First-principles data

- the gas-phase dissociative electron attachment e⁻ + COBr → CBr + O⁻: r²SCAN-D4//ωB97X-D3(BJ) (remark: not checked against measurements) thermodynamic energy threshold E_thr at 0 K 6.18 eV